Calculated properties

| formula | symmetry | case | functional | result |
|---|---|---|---|---|
| KLaIn2Cl6 (potassium lanthanum indium chloride) | R3, rhombohedral | neutral H in an interstitial position (H_{i}), pure-element reservoirs, 30-atom supercell | r2SCAN | energy of formation 1.38 eV |
| Al8As3PSb4 | C2, monoclinic | - | HSE06 | mass per unit volume 3.896 g/cm^3; mean distance to the closest neighbouring atom 2.493 Å; cell length a 8.343 Å; lattice constant b 11.74 Å; cell parameter along the c axis 8.344 Å; β (conventional cell) 90.00 ° |